InGaCrAlO6 (R3) | LDA | mh* (harmonic average over directions) 3.982 m0 | shear modulus (VRH average) 107.8 GPa | Young's modulus (Voigt–Reuss–Hill average) 279.0 GPa | elastic stiffness c11 402.7 GPa | elastic stiffness c12 182.1 GPa | elastic stiffness c13 143.0 GPa
ZnPSeS2 (C2/m, #12) | LDA | mh* (harmonic average over directions) 0.608 m0
NaAgAl2Se4 (I-4, #82) | HSE06 | mh* (harmonic average over directions) 1.453 m0 | highest Γ-point phonon frequency of the simulation cell 371.1 cm^-1
In2SnMoO8 (Cmmm, #65) | r²SCAN | mh* (harmonic average over directions) 1.827 m0
In2Ga3P2Sb3 (Cm) | r²SCAN (remark: doubtful: the gap is so narrow that the bands may be inverted) | mh* (harmonic average over directions) 0.068 m0
ordered InTe0.5Se0.5 (Cm, #8), two-dimensional crystal, layer count 2 | r2SCAN+D4 | mh* (harmonic average over directions) 7.305 m0
RaAg2SnSe4 (I222) | r²SCAN | mh* (harmonic average over directions) 0.404 m0
SrCdAsI (R-3m, #166), two-dimensional crystal, layer number N = 1 | r2SCAN+D4 | mh* (harmonic average over directions) 0.249 m0